{"formula": "amorphous oxide of In and Ga in the atomic ratio 1:5", "case": "O atom (bonded to 1 In and 2 Ga; 3.74 Å from the defect) at interstitial H (charge +1; as a hydroxyl; nearest metals Ga at 2.4 Å, Ga at 2.6 Å, Ga at 2.9 Å, Ga at 2.9 Å and In at 3.1 Å)", "xc": "DFT-r2SCAN", "remark": "not checked against measurements; a learned potential made the glass; includes a lasting rearrangement of the glass; without the cell's charged background, about 0.2 eV higher per unit of positive charge; with the core hole its sign may differ", "ΔEB(O 1s, initial state) with respect to the pristine-film O average [eV]": -0.08, "initial-state O 1s core-level binding energy shift relative to the same atom in the defect-free structure [eV]": -0.03}
{"formula": "amorphous multicomponent oxide with In, Ga and Zn cations in a mole ratio of 3:2:1", "case": "Zn atom (bonded to 4 O at 1.96 to 2.05 Å), undefected host, quenched structure no. 6", "xc": "r2SCAN with semicore states", "remark": "such values missed their lab check; a learned potential made the glass", "zinc-67 quadrupolar coupling C_Q [MHz]": 14.9}
{"formula": "Mg-doped AlAs (F-43m, 6.25% of Al sites substituted, 1.4×10²¹ cm⁻³)", "case": "periodically repeated neutral dopants, lattice constants fixed at the undoped r2SCAN values", "xc": "DFT-r2SCAN", "remark": "not checked against measurements", "⟨Δa/a⟩ expected on full cell relaxation [%]": 0.320, "dopant lattice expansion coefficient β = (Δa/a)/N [Å^3]": 2.34, "calculated lattice-strain contribution to the doping-induced band gap change [eV]": 0.014}
{"formula": "zinc-blende InP", "sg": "F-43m", "case": "Sb on In's site, net spin 0 μB at charge +2 and 1 μB at charge +1", "xc": "DFT-r2SCAN", "remark": "such values missed their lab check", "emission FWHM at 0 K for hole capture in charge state +1 [eV]": 0.18}
{"formula": "HfZrO4", "sg": "Pc", "case": "Ga on Hf's site next to a vacancy of O, on the O site with 2 Hf + 1 Zr neighbours at a mean 2.11 Å, net spin 1 μB at charge 0 and 0 μB at charge -1", "xc": "DFT-r2SCAN", "remark": "one charge is never the lowest (negative U); the host also self-traps holes; such energies were too low in their lab check", "vertical emission energy for radiative capture of a hole by the defect in charge state -1 [eV]": 0.97, "vertical absorption energy for exciting a valence band electron to the defect at charge 0 [eV]": 4.05}
{"formula": "amorphous oxide of Ga and Zn in the atomic ratio 1:2", "case": "Zn atom (neighbours O at 1.92, 1.95, 2.04 and 2.23 Å; nearest metal Zn at 2.87 Å; 5.14 Å from the defect) at an O vacancy holding one H (charge 0; as H on metal; the missing O was bonded to 1 Ga and 3 Zn; nearest metals Ga at 1.7 Å, Zn at 2.0 Å, Zn at 2.8 Å, Zn at 3.1 Å and Ga at 3.5 Å)", "xc": "DFT-r2SCAN", "remark": "a learned potential made the glass; the structure isn't a minimum in HSE06; it may ionize in a larger cell; this form is never the stable one in HSE06", "Ns↑ − Ns↓ in the atom's PAW sphere [electrons]": 0.008, "np↑ − np↓ within the atomic PAW sphere [electrons]": 0.006, "l = 2 spin population in the atom's PAW augmentation sphere [electrons]": 0.004}
{"formula": "Ti replacing Co at the Σ3 (112)[1-10] symmetrical tilt grain boundary in C1 CoSi2", "case": "solute coverage of one atom per 1.04 nm²", "xc": "DFT-PBEsol", "remark": "not checked against measurements; the fracture surfaces are metastable", "Rice-Wang change in work of separation per solute atom, solute at its most stable site on either fracture surface (negative if embrittling) [eV]": -1.40}
{"formula": "third transition state in the aqueous cleavage of the Si-O bond of Si(OH)3-OH by water (helped by NH3)", "case": "3 further explicit waters, etchant at 1 mol/L, associative path; at this point: H transfer", "xc": "ωB97M-V/SMD//B3LYP-D4", "Wiberg bond order between the central Si and the leaving O": 0.46, "intrinsic atomic orbital (IAO) charge on the Si center [e]": 1.87, "q_IAO(leaving O) [e]": -0.79}
{"formula": "α-quartz GeO2", "case": "P on the Ge site, total spin moment of 1 μB in the 0 charge state and 0 μB in the -1 charge state", "xc": "r2SCAN + one-dimensional multiphonon theory with HSE06 coupling", "remark": "one charge is never the lowest (negative U); from an extrapolated curve; other routes probably dominate; such values missed their lab check badly, and real capture can be far faster", "direct multiphonon hole capture cross-section at room temperature, charge state -1 [cm²]": 6.8e-23}
{"formula": "amorphous SiO2 (OH/Si = 1/6, modeled as Si36O75H6)", "case": "one NO molecule, at one supercell's bottleneck, with a closest N–O contact of 2.58 Å and its centre 2.35 Å from the nearest atom of the empty host", "xc": "PBE0-D3(BJ) on r2SCAN+rVV10 geometries", "remark": "not checked against measurements; the glass is a bond-switching model; the search can miss sites where the gas takes an electron or reacts", "permeation barrier (highest point on the lowest-barrier path through the glass, relative to the free gas) [eV]": 0.21, "bottleneck energy of the easiest diffusion path through the glass, relative to the most stable site [eV]": 0.53}
{"formula": "otherwise clean Si(001)-(2×1) with a Ge top layer", "case": "reaction GeCl3* → GeCl2* + Cl* (decomposition of an adsorbed fragment; the group's Cl moves to a surface Ge atom that is two bonds from its site, and its Ge atom bonds to a surface Ge atom that is two bonds from its site) at the two atoms of one dimer (Ge-GeCl3 and Ge-Cl), surface cell area 2.36 nm²", "xc": "r2SCAN+rVV10", "remark": "not checked against measurements; a state with two lone dangling bonds may have a lower, spin-polarized form", "reaction energy [eV]": -0.21}
{"formula": "CH3CH2OH* dissociation to CH3CH2O* + H* on CH2CHCH2/Ir(111) with 2.9 CH2CHCH2 species/nm²", "case": "1.03 nm² surface supercell", "xc": "optB88-vdW//rev-vdW-DF2", "remark": "the same calculation in rev-vdW-DF2 missed its lab check on clean surfaces' barriers; it binds differently on the clean surface", "ΔΔE_TS (covered − clean, each vs. gas phase) [eV]": 0.16}
{"formula": "reactant complex of the gas-phase insertion MoCp2Cl2 + SiF2 → Mo(SiClF2)Cp2Cl", "case": "singlet spin state", "xc": "PW6B95-D3(BJ)//ωB97X-D3(BJ)", "remark": "not checked against measurements", "298 K enthalpy referenced to the isolated reactants [kJ/mol]": -75.8}
{"formula": "bare AlN(10-10) surface", "case": "N atom (bonded to 2 C and Hf) of intact adsorbed Hf(NMe2)4, adsorption density 0.59 nm⁻²", "xc": "PBEsol ΔSCF on r2SCAN+rVV10 geometries", "remark": "its lab check passed, but had no case like this; partly dissociated, with a bond stretched by over 18%", "EB(N 1s) (adsorbate-free surface E_vac = 0, calibrated to one experimental line) [eV]": 403.26, "N 1s core-level shift with respect to the substrate line [eV]": 1.91}
{"formula": "single O2 molecule in an interstitial position in amorphous 1:3 In-Zn oxide", "case": "averaged over sites bordering voids", "xc": "DFT-HSE06", "remark": "a learned potential made the glass; not checked against measurements, and a related check on crystals missed", "effective two-electron correlation energy (U_eff) [eV]": 0.51}
{"formula": "Rh_6 cluster on the clean m-ZrO2(-111) surface", "case": "no reaction with the surface", "xc": "r2SCAN+rVV10", "remark": "this method missed its lab check", "heaped or upright minus flat-lying energy difference [eV]": -1.14}
{"formula": "aqueous scission of the Si-Si bond in SiHF-Si by HF2⁻ together with NH4⁺ on the edge of a 10-atom silicon cage terminated with H, a cluster model of Si (100)", "case": "associative route in 1 M pre-associated etchant with 3 extra explicit solvent waters", "xc": "LC-ωPBE-D3(BJ)/SMD//B3LYP-D4", "remark": "this method missed its lab check", "relative Gibbs energy of the pre-reactive complex (25 °C, separated reactants as zero) [kJ/mol]": 21.7, "activation free energy ΔG‡ from the isolated reactants to TS1 at 25 °C (H transfer with formation of the Si-F bond) [kJ/mol]": 30.1, "Gibbs energy change from the separated reactants to the first intermediate (adduct) at 25 °C [kJ/mol]": 14.6, "G(INT2) − G(separated reactants) at 25 °C (bond broken, new group on the center) [kJ/mol]": 80.3, "ΔG‡ of TS3 for Si–O formation with H transfer at 25 °C, measured from the separated reactants [kJ/mol]": 78.7, "ΔG of the product complex vs. separated reactants (25 °C) [kJ/mol]": -74.5}
{"formula": "post-reactive complex for Ta(CH3)2I3 + Al(CH3)3 → Ta(CH3)3I2 + Al(CH3)2I (ligand exchange, gas phase)", "case": "singlet spin state", "xc": "ωB97X-D3(BJ)", "d(Al–I) for the bond formed by the reaction [Å]": 2.61, "Al–I Mayer BO (bond made in the reaction)": 0.66}
{"formula": "an O vacancy in amorphous In-Y oxide (In:Y = 5:1)", "case": "mean over 5 sites with 4 In around the O site", "xc": "DFT-HSE06", "remark": "a learned potential made the glass; probably too shallow; leaves out levels buried in the valence band; some of its traps are shallow in r2SCAN, and may ionise in a larger cell", "filled Kohn-Sham defect level relative to the conduction band minimum, charge 0 [eV]": -0.90}
{"formula": "protolytic elimination of CH4 from AlH(CH3)(NH2) + NH3 to form AlH(NH2)2 in the gas phase", "xc": "ωB97X-D3(BJ)", "ΔS_rxn at 298 K and 1 bar [J/(mol K)]": -19.0, "ΣZPE(products) − ΣZPE(reactants) [kJ/mol]": 0.8}
{"formula": "a Si dangling bond (backed by three O) near the interface of SiO2 on Si(001) (model 2)", "case": "2.6 Å into the amorphous SiO2 from interface 1, total charge 0, reaction: Si-F + H2O → Si-OH + HF", "xc": "r2SCAN+rVV10", "remark": "one path at one site in one model; not checked against measurements", "barrier for the forward reaction [eV]": 1.52, "activation energy of the reverse reaction [eV]": 0.82, "reaction energy, ΔE [eV]": 0.70}
{"formula": "amorphous HfO2 with 6.7 F/nm²", "case": "ligand transfer F* + GeCl4 → Cl* + GeFCl3, which hands Cl to a top Hf atom (originally bonded to 5 F and 1 O), surface unit cell of 1.19 nm²", "xc": "r2SCAN+rVV10", "remark": "not checked against measurements; one patch of a glass that a learned potential made; the surface is metastable, as it has a lower form", "initial-state adsorption energy E_ads (negative values indicate binding) [eV]": -0.76, "energy of reaction between the separated reactants and the separated products [eV]": 0.32, "final-state energy before desorption, relative to the separated reactants [eV]": -0.27, "product desorption energy [eV]": 0.59}
{"formula": "Ga1 N1", "case": "Si on the Ga site adjacent to Cd on the Ga site, charge 0, C1 symmetry, local vibrational mode: the 10th highest of 10 found about its light atoms, in a phonon gap", "xc": "DFT-r2SCAN", "remark": "its lab check passed, but had no case like this; the defect has a further local mode, which wasn't calculated", "²⁸Si→³⁰Si isotope shift of the harmonic frequency for the defect's Si atom [cm⁻¹]": -5.4}
{"formula": "ZrO2:Sr (Pca2₁, 6.25% cation-site substitution, 3.12% of O sites vacant for charge balance)", "case": "in-plane lattice fixed to the polar phase's (001) plane at 0% biaxial strain, most stable orientation of this phase, one Zr30Sr2O62 special quasirandom structure", "xc": "DFT-r2SCAN", "remark": "not checked against measurements", "calculated energy band gap (counting any defect levels) [eV]": 3.99}